single Sc atom on unsupported 1H-phase MoTe2 monolayer with one substitutional O at an upper-face Te site by rev-vdW-DF2 on r²SCAN+rVV10 geometries (remark: not checked against measurements; a trap on the path costs more to leave; from below, a trap on the path costs more to leave; the highest hop lies on one face, not in the crossing) => penetration barrier from above, relative to the landing site 1.98 eV, crossing barrier from the lower face to the upper face, with the landed adatom as initial state 0.26 eV